Simulation summary

At the r²SCAN level, ordered Ni3Ge0.5Si0.5 (space group P4/mmm) shows a 3p-projected electron count per Si site in the occupied bands of 3.0 and a normalized first moment of the occupied Si 3p projected density of states about E_F of -5.12 eV.

According to r2SCAN+rVV10, the Ca-In-Bi compound Ca2InBi3 (space group C2/c) has a 5s-projected electron count per In site in the occupied bands of 1.5, a normalized first moment of the occupied In 5s projected density of states about E_F of -4.74 eV, a 5p-projected electron count per In site in the occupied bands of 1.8, a 6s-projected electron count per Bi site in the occupied bands of 1.8, a normalized first moment of the occupied Bi 6s projected density of states about E_F of -10.76 eV and a 6p-projected electron count per Bi site in the occupied bands of 3.8.

According to r²SCAN, La5In2Ge2 (space group Cmce) has a 5d-projected electron count per La site in the occupied bands of 2.1, a normalized first moment of the occupied La 5d projected density of states about E_F of -1.53 eV, a 4f-projected electron count per La site in the occupied bands of 0.1, a normalized first moment of the occupied La 4f projected density of states about E_F of -1.02 eV, a 5s-projected electron count per In site in the occupied bands of 1.3 and a normalized first moment of the occupied In 5s projected density of states about E_F of -5.16 eV.

According to r2SCAN+rVV10, GaTeSe2 (space group P1) has a 4s-projected electron count per Ga site in the occupied bands of 1.1, a centre of gravity of the occupied Ga 4s states with respect to the top of the valence band of -7.23 eV, a 4p-projected electron count per Ga site in the occupied bands of 1.8, a 5s-projected electron count per Te site in the occupied bands of 1.9, a centre of gravity of the occupied Te 5s states with respect to the top of the valence band of -10.60 eV and a 5p-projected electron count per Te site in the occupied bands of 3.9.

According to r2SCAN+rVV10, CdC2O2N2H6I2 (space group P-1) has a 4d-projected electron count per Cd site in the occupied bands of 10, a centre of gravity of the occupied Cd 4d states with respect to the top of the valence band of -7.50 eV, a 2p-projected electron count per C site in the occupied bands of 2.1, a centre of gravity of the occupied C 2p states with respect to the top of the valence band of -6.77 eV, a 2p-projected electron count per O site in the occupied bands of 4.7 and a centre of gravity of the occupied O 2p states with respect to the top of the valence band of -4.17 eV.

According to r2SCAN+U, SrIn2NpF8 (space group Pmmm) has a 5f-projected electron count per Np site in the occupied bands of 3.6, a centre of gravity of the occupied Np 5f states with respect to the top of the valence band of -2.12 eV, a 2p-projected electron count per F site in the occupied bands of 5.6 and a centre of gravity of the occupied F 2p states with respect to the top of the valence band of -4.61 eV.

At the r²SCAN level, CsGdO2 (space group R-3m) shows a 5p-projected electron count per Cs site in the occupied bands of 5.9, a centre of gravity of the occupied Cs 5p states with respect to the top of the valence band of -8.05 eV, a 5d-projected electron count per Gd site in the occupied bands of 1.2, a centre of gravity of the occupied Gd 5d states with respect to the top of the valence band of -1.69 eV, a 4f-projected electron count per Gd site in the occupied bands of 7.1 and a centre of gravity of the occupied Gd 4f states with respect to the top of the valence band of -2.16 eV.

According to r²SCAN, lithium lutetium tungsten oxide (LiLuW2O8) (space group P2/c) has a 5d-projected electron count per Lu site in the occupied bands of 1.1, a centre of gravity of the occupied Lu 5d states with respect to the top of the valence band of -3.04 eV, a 4f-projected electron count per Lu site in the occupied bands of 14, a centre of gravity of the occupied Lu 4f states with respect to the top of the valence band of -1.57 eV, a 5d-projected electron count per W site in the occupied bands of 3.0 and a centre of gravity of the occupied W 5d states with respect to the top of the valence band of -3.94 eV.

According to r²SCAN, lanthanum yttrium sulfide (La2Y3S4) (space group C2/m) has a 5d-projected electron count per La site in the occupied bands of 2.2, a normalized first moment of the occupied La 5d projected density of states about E_F of -2.22 eV, a 4f-projected electron count per La site in the occupied bands of 0.2, a normalized first moment of the occupied La 4f projected density of states about E_F of -2.15 eV, a 4d-projected electron count per Y site in the occupied bands of 2.1 and a 3p-projected electron count per S site in the occupied bands of 4.6.

According to r²SCAN, thallium silver indium fluoride (Tl2AgInF6) (space group Fm-3m) has a 6s-projected electron count per Tl site in the occupied bands of 1.9, a centre of gravity of the occupied Tl 6s states with respect to the top of the valence band of -3.83 eV, a 6p-projected electron count per Tl site in the occupied bands of 0.4, a centre of gravity of the occupied Tl 6p states with respect to the top of the valence band of -4.26 eV, a 4d-projected electron count per Ag site in the occupied bands of 9.9 and a centre of gravity of the occupied Ag 4d states with respect to the top of the valence band of -0.87 eV.

According to r²SCAN, strontium rhodium iridium silicide (SrRhIrSi2) (space group I-4m2) has a 4d-projected electron count per Rh site in the occupied bands of 8.5, a normalized first moment of the occupied Rh 4d projected density of states about E_F of -3.40 eV, a 5d-projected electron count per Ir site in the occupied bands of 8.2, a normalized first moment of the occupied Ir 5d projected density of states about E_F of -3.62 eV, a 3p-projected electron count per Si site in the occupied bands of 2.9 and a normalized first moment of the occupied Si 3p projected density of states about E_F of -3.86 eV.

At the r2SCAN+rVV10 level, diindium trisulfide (In2S3) (space group Cm) shows a 5s-projected electron count per In site in the occupied bands of 0.9, a centre of gravity of the occupied In 5s states with respect to the top of the valence band of -5.73 eV, a 5p-projected electron count per In site in the occupied bands of 1.5, a 3p-projected electron count per S site in the occupied bands of 4.6 and a centre of gravity of the occupied S 3p states with respect to the top of the valence band of -2.10 eV.

According to r2SCAN+U+rVV10, gallium chromium fluoride (GaCrF3) (space group P-1) has a 4s-projected electron count per Ga site in the occupied bands of 1.5, a centre of gravity of the occupied Ga 4s states with respect to the top of the valence band of -3.42 eV, a 4p-projected electron count per Ga site in the occupied bands of 0.8, a centre of gravity of the occupied Ga 4p states with respect to the top of the valence band of -4.13 eV, a 3d-projected electron count per Cr site in the occupied bands of 4.3 and a centre of gravity of the occupied Cr 3d states with respect to the top of the valence band of -2.09 eV.

At the r2SCAN+U level, bismuth copper oxide (BiCu2O4) (space group Fddd) shows a 2p-projected electron count per O site in the occupied bands of 5.0 and a normalized first moment of the occupied O 2p projected density of states about E_F of -3.44 eV.

At the r2SCAN+U level, cesium thallium iron fluoride (Cs2TlFeF6) (space group Fm-3m) shows a 3d-projected electron count per Fe site in the occupied bands of 5.5, a centre of gravity of the occupied Fe 3d states with respect to the top of the valence band of -5.89 eV, a 2p-projected electron count per F site in the occupied bands of 5.7 and a centre of gravity of the occupied F 2p states with respect to the top of the valence band of -2.93 eV.

At the r²SCAN level, the Ca-Pd-Zn compound Ca3Pd3Zn2 (space group Cmcm) shows a 4d-projected electron count per Pd site in the occupied bands of 9.7, a normalized first moment of the occupied Pd 4d projected density of states about E_F of -2.96 eV, a 3d-projected electron count per Zn site in the occupied bands of 10 and a normalized first moment of the occupied Zn 3d projected density of states about E_F of -7.31 eV.